Calculated properties

Compound, Space group, Functional, Plasma frequency [eV], Rms Fermi velocity [×10⁵ m/s], Resistivity times mean free path [×10⁻¹⁶ Ω m²], Lowest plasma frequency [eV], Highest plasma frequency [eV], Resistivity times mean free path along best axis [×10⁻¹⁶ Ω m²]
MgIr2Al3 intermetallic, No. 65, r2SCAN meta-GGA, 6.27, 10.6, 13.7, 5.63, 6.93, 12.8
Ba3Ce2UN6 (barium cerium uranium nitride), No. 12, r2SCAN meta-GGA, 1.97, 2.65, 38.9, 1.35, 2.35, 29.0